Crystal; System; Method; Remark; Result
a-InGaZnO4 (low density, 4.75 g/cc); "In atom (bonded to 5 O; to 6 O without the defect; 2.64 Å from the defect) at an O vacancy (charge 0; the missing O was bonded to 2 In, 1 Ga and 1 Zn; nearest metals Ga at 2.0 Å, Zn at 2.5 Å, In at 2.6 Å, In at 2.9 Å and Zn at 3.3 Å)"; HSE06 on r2SCAN geometries; "such values missed their lab check, which had only other elements; a learned potential made the glass"; QCC C_Q for In-115 282 MHz
a free-standing (001) film of 6 cation layers cut from polar orthorhombic (Pca21) ZrO2; polar axis c, with 1 × (NH2⁻ added on the positive face and H⁺ added on the negative face) per 27 Å² cell; one-shot HSE06 on r2SCAN+rVV10 orbitals and geometries; "not checked against measurements; sensitive to the arrangement of H; the k-mesh can miss a band edge"; "ionisation potential at the positive polar surface 5.88 eV; ionisation energy at the polarisation's negative face 7.22 eV; electron affinity E_vac − E_C on the side with positive bound polarization charge 1.19 eV; E_vac − E_CBM at the negative polar face 2.53 eV; theoretical electronic band gap (counting any surface states) 4.69 eV"
a single Co adatom on Cu(100) with a quarter monolayer of I; -; DFT-PBEsol; "the same calculation in r2SCAN+rVV10 missed its lab check on metal adatoms; the added element's arrangement is assumed"; adsorption energy referenced to the isolated gas-phase atom (negative if bound) -4.026 eV
(0001)-oriented wurtzite AlN between short-circuited carbon-terminated TaC(111) electrodes; abrupt monodomain MFM stack, film of 8 cation layers, rs-TaC strained to its lattice, layers numbered from tail to head of P; r2SCAN+rVV10; not checked against measurements; "electronic density of states D(E_F) in cation layer 7 0.00054 per eV per cation; electronic density of states D(E_F) in cation layer 8 0.0037 per eV per cation"
W(110) whose terrace holds 0.9 Br atoms per nm²; etch step *WBr2 + *Br → WBr3(g) (the W is an adatom, and takes Br from the terrace), 1.13 nm² surface cell; r2SCAN+rVV10; the open-shell product is less sure; zero-point vibrational energy correction to the reaction energy, final state the separated products -0.03 eV
rs-AlN doped with 8.33 cation% Be and 8.33 anion% O; relaxed lattice parameters and positions (zero stress), one Al44Be4N44O4 SQS, no configurational averaging; HSE06 on r2SCAN+rVV10 geometries; this method missed its lab check; theoretical electronic band gap (counting any defect levels) 6.16 eV
amorphous oxide with a metal composition of In:Ga:Zn = 4:1:1; "O atom (neighbours Zn at 1.99 Å (which has 3 O), In at 2.15 Å (6 O), In at 2.17 Å (6 O); 2.88 Å from the defect) at interstitial H (charge -1; as H on metal; nearest metals Zn at 1.6 Å, In at 1.8 Å, In at 3.0 Å, Ga at 3.2 Å and In at 3.2 Å)"; DFT (r2SCAN); "not checked against measurements; a learned potential made the glass; usually not the lowest form at this charge; without the cell's charged background, about 0.2 eV higher per unit of positive charge; with the core hole its sign may differ"; "O 1s XPS binding energy shift (initial-state approximation) referenced to the mean of all O sites in the defect-free film -0.39 eV; O 1s binding energy shift in the initial-state approximation, relative to the same atom without the defect -0.82 eV"
antipolar orthorhombic (Pbca) HfO2 with Lu on 18.8% of the cation sites and compensating vacancies on 4.69% of the O sites; stress-free, one quasi-random Hf26Lu6O61 cell; DFT (r2SCAN); "not checked against measurements; the polar phase is strongly distorted; a more distorted form of the stress-free polar phase is lower"; energy relative to the polar orthorhombic Pca2_1 phase -27.1 meV per formula unit